DFT results

crystal & case & functional & remark & result \\
\hline
wurtzite CoO(0001) with 5.7 bridging OH per nm² (a model of cobalt's native oxide), carrying the product of Ru(dmbd)(CO)3 → Ru(dmbd)(CO)2* + CO & reaction Ru(dmbd)(CO)2* + H2 → RuH(CO)2(dmbd·H)*, 1.40 nm² cell & r2SCAN+rVV10 & not checked against measurements & ΔE‡ (from the adsorbed state) 1.42 eV; E$_{TS}$ relative to the separated reactants 1.31 eV; energy of the adsorbed products relative to the separated reactants, with surface annealing -0.24 eV \\
hydroxylated SiO$_{2}$(101) in the α-cristobalite phase with 4.9 single (Q³) silanol sites per nm² & reaction O-H* + Ru(tmm)(CO)3 → O-Ru(CO)3(tmm·H)* (Ru(tmm)(CO)3 = tricarbonyl(trimethylenemethane)ruthenium), 1.63 nm² cell & r2SCAN+rVV10 & this method missed its lab check on barriers; the saddle may be that of another motion & ΔE‡ (from the adsorbed state) 1.10 eV; E$_{TS}$ relative to the separated reactants 0.51 eV \\
amorphous Al$_{2}$O$_{3}$ with no terminating surface groups & reaction Ru(dmbd)(CO)3 → RuC9H10O3* (in which its C bonds to the surface's O; Ru(dmbd)(CO)3 = tricarbonyl(2,3-dimethylbutadiene)ruthenium), 1.11 nm² cell & r2SCAN+rVV10 & this method missed its lab check on barriers; one patch of a glass that a learned potential made & ΔE‡ (from the adsorbed state) 0.48 eV; E$_{TS}$ relative to the separated reactants -0.77 eV \\
TiN(111) capped by 1 ML O in the next-layer N positions, with one in three O bearing H & reaction Ru(cymene)(chd) → C16H21Ru* + H* (by C-H scission; Ru(cymene)(chd) = (1,3-cyclohexadiene)(p-cymene)ruthenium), 0.93 nm² cell & optB88-vdW//r2SCAN+rVV10 & r2SCAN+rVV10 missed its lab check on barriers; crowded by its periodic images & ΔE‡ (from the adsorbed state) 2.96 eV; E$_{TS}$ relative to the separated reactants 1.43 eV \\
AlN(0001), with NH2 on three in four of the top Al atoms and NH3 on the rest, carrying the product of Ru(chd)(CO)3 → Ru(chd)(CO)2* + CO & reaction Ru(chd)(CO)2* + H2 → Ru(chd)(CO)2(H2) (which leaves the surface), 1.00 nm² cell & HSE06-D3(BJ)//r2SCAN+rVV10 & not checked against measurements; a barrierless path may exist; the polar slab has an unscreened field; the surface rearranged as it relaxed & ΔE‡ (from the adsorbed state) 0.46 eV; E$_{TS}$ relative to the separated reactants 0.20 eV \\
OH-terminated amorphous HfO$_{2}$ (6.7 OH nm⁻²) & reaction O-H* + MoCp2H2 → O-MoH2(C5H5)* + CpH (MoCp2H2 = bis(cyclopentadienyl)dihydridomolybdenum), 1.19 nm² cell & HSE06-D3(BJ)//r2SCAN+rVV10 & r2SCAN+rVV10 missed its lab check on barriers; one patch of a glass that a learned potential made & ΔE‡ (from the adsorbed state) 2.30 eV; E$_{TS}$ relative to the separated reactants 0.69 eV \\
bare Pt(111) & reaction Hf(OiPr)4 → C12H27HfO4* + H* (by C-H scission; Hf(OiPr)4 = tetraisopropoxohafnium), 1.67 nm² cell & r2SCAN+rVV10 & this method missed its lab check on barriers; its electronic state is in doubt & ΔE‡ (from the adsorbed state) 0.44 eV; E$_{TS}$ relative to the separated reactants -2.60 eV \\
clean Cu(111) & reaction Ru(tmm)(CO)3 → Ru(tmm)(CO)2* + CO* (Ru(tmm)(CO)3 = tricarbonyl(trimethylenemethane)ruthenium), 0.88 nm² cell & RPBE//r2SCAN+rVV10 & r2SCAN+rVV10 missed its lab check on barriers; a lower, reacted state exists; an approximate top, which may be no true saddle & ΔE‡ (from the adsorbed state) 0.25 eV \\